Crystal & System & Functional & Remark & Segregation energy E_seg relative to the slab center (negative = favorable) [eV per N] \\
\hline
a free-standing (001) film of 6 cation layers cut from polar orthorhombic (Pca21) ZrO2 & polar axis c, 1×2 cell, with 2 × (OH⁻ added on the positive face and H⁺ added on the negative face), doped with 1 N for O and 1 F for O per 53 Å² cell, dopants in the outermost cation layer at the polarization's negative face & PBEsol on r2SCAN+rVV10 geometries & the same calculation in r2SCAN+rVV10 missed its lab check & -1.474 \\